{"formula": "clean, fully strained Si0.5Ge0.5(001)-2×1, lattice-matched in plane to Si (strain −2.0%)", "case": "reaction SiH4(g) → SiH3* + H* (dissociative adsorption) at the two atoms of one dimer (bare Ge and bare Ge), surface supercell of 2.36 nm²", "xc": "r2SCAN+rVV10", "remark": "one random arrangement of the alloy", "Si-Ge distance at the transition state (a bond that the reaction forms) [Å]": 2.73, "H-Ge distance at the transition state (a bond that the reaction forms) [Å]": 1.66, "Si-H distance at the transition state (a bond that the reaction breaks) [Å]": 1.78, "lower bound on the transition state's imaginary frequency [cm-1]": 332}